Simulation summary

compound	case	functional	remark	result
Na2Si2O5 glass	one Ar atom, energetically preferred site in one glass model, centered 3.01 Å from the nearest atom of the unperturbed network, closest approach Ar–Na at 3.04 Å, guest at rest	r²SCAN+rVV10	a learned potential made the glass	highest harmonic frequency of the guest (host atoms fixed) 80 1/cm; 2nd highest harmonic vibrational wavenumber of the guest in the rigid glass 60 1/cm; 3rd highest harmonic vibrational wavenumber of the guest in the rigid glass 30 1/cm
ferroelectric orthorhombic hafnia	fluorine atom occupying an oxygen lattice site neighboring a zirconium atom occupying a hafnium lattice site, ground-state structure at each charge state q	DD-r²SCAN	not checked against measurements	min eig(Pij), elastic dipole tensor, q = +1, EF − E_VBM = 0 (positive for expansion) -2.4 eV; elastic dipole tensor, middle principal component, q = +1, EF at VBM, positive if the defect expands the lattice 2.2 eV; largest principal value of the elastic dipole tensor in charge state +1 with the Fermi level at the VBM (positive for lattice expansion) 3.9 eV
aqueous oxidation of the Si-H bond of Si(OSiH3)(SiH3)2-H (a cluster model of silicon's native oxide) by H2O2 with F⁻	microsolvated by 3 additional waters, 1 M etchant with its components preassociated, oxidation via a stepwise route	r²SCAN-D4/SMD//B3LYP-D4	this method missed its lab check	ΔG‡ at 25 °C (maximum rise in G from the reactants or any prior minimum) 49.8 kJ mol⁻¹; log10(k_Eyring/s⁻¹) per bond at 25 °C with 1 mol/L pre-associated etchant 4.1
reaction [CH3][N]1[SiH]2[N]([CH3])[C]12[CH3]* → cyclo[C(CH3)(NCH3)N(CH3)SiH]* on Co(0001)	-	harmonic transition-state theory on rev-vdW-DF2	this method missed its lab check on barriers; the path may rise further; it probably has a faster way to split; only an estimate, as no saddle converged; further bonds break past the saddle	log10 of the forward rate constant in s⁻¹ at 200 °C -1.8; log10 of the forward rate constant in s⁻¹ at 300 °C 0.1; log10 of the forward rate constant in s⁻¹ at 400 °C 1.4; lg(k_rev/s⁻¹) at 300 °C 10.2; common logarithm of the reaction probability per molecule striking the surface from the gas at 300 °C 0.0
near-interface V_O, a-Al2O3 on bixbyite In2O3(001)	1.1 Å deep in the a-Al2O3 layer measured from interface 2, bonded to 3 Al and 1 In	HSE06 hybrid DFT	one site in one model; one charge is only metastable; a charge may be bound only by the small cell; this method missed its lab check	vertical level above valence band of bixbyite In2O3 (charge 0 to +1) 2.26 eV; energy gained by relaxing the defect in charge state +1 from the geometry of charge state 0 1.04 eV; mass-weighted atomic displacement on charge capture or emission, ΔQ (+1/0) 5.2 amu^½ Å
bare WC(0001), ending in W	ordered monolayer of the carboxylic acid C13H26O2 (R-COOH → RCOO* + ½ H2, R = dodecyl)	optB88-vdW on rev-vdW-DF2 geometries	not checked against measurements; a small difference, which magnifies errors; at one density or more, a carboxylate has bent over, and binds through its carbon too	ΔE_rxn per additional molecule for a coverage change from 3.90 to 4.55 nm⁻² (exothermic if negative) -3.8 eV; ΔE_rxn per additional molecule for a coverage change from 4.55 to 5.47 nm⁻² (exothermic if negative) -4.4 eV
charge-compensated La/Y co-doped polar orthorhombic HfO2 (Pca2_1) with La on 3.12% and Y on 3.12% of cation sites and vacancies on 1.56% of O sites	0 GPa, Hf30LaYO63 quasirandom supercell, single configuration, single domain, 1-axis on the long axis, 3-axis on the polarization vector as defined from cubic fluorite	GGA-PBEsol	not checked against measurements	elastic constant C44 86 GPa; elastic constant C55 83 GPa; elastic constant C66 118 GPa
planar-constrained hexagonal h-AlN with 16.7% of the cations replaced by Be and 16.7% by Zr	fully relaxed Al32Be8Zr8N48 supercell, one special quasi-random structure	r²SCAN+rVV10	-	mean net Bader charge of Al 2.52 e; mean net Bader charge of Be 1.74 e; mean net Bader charge of Zr 2.30 e; mean net Bader charge of N -2.35 e
monoclinic zirconium dioxide	technetium atom occupying a zirconium lattice site, q = -3, S = 1, approximate C1 symmetry	DD-PBE0 on HSE06 geometries	this charge is never the stable one; the ground state is unsure	net spin magnetization summed over all O sites 0.29 electrons; net spin magnetization summed over all Tc sites 1.84 electrons; net spin magnetization summed over all Zr sites -0.13 electrons
amorphous Ru35Zr65	melt-quenched	LDA on PBEsol geometries	not fully relaxed; a learned potential made the glass	D(EF) 0.95 states/(eV atom)
oxygen vacancy near the a-Al2O3/a-SiO2 interface	6.1 Å into the amorphous SiO2 from interface 1, total charge 0, reaction: among the atoms of Si-Si + H2O, a step that breaks O-H and forms Si-H	HISS	one path at one site in one model; a more direct path may be much lower; may include a change elsewhere in the stack; the top is that of the reactants' approach, before the bond breaks; the bond breaks after this top; not checked against measurements	ETS − EFS 3.74 eV
SiO2(101) surface in the α-cristobalite phase with a silanol number of 4.9 OH/nm² (single silanols)	etch step (*O)SiF(CH3)2 + HCl(g) → *OH + SiClF(CH3)2(g) (HCl breaking the last Si-O back bond), supercell cross-section 1.63 nm²	HSE06-D3(BJ)//r²SCAN+rVV10 with a ωB97M-V cluster correction	not checked against measurements	binding energy of the reactant to the surface (negative if bound) -0.39 eV; relative energy of the separated products (separated reactants = 0) 0.53 eV; energy of reaction from infinitely separated reactants to surface-bound products prior to desorption 0.01 eV; E_des of the gaseous product 0.52 eV